formula  space group  functional  density of states within about 0.2 eV of the Fermi energy [states/eV per atom]
MgZrSn  P4/nmm  HSE12  0.338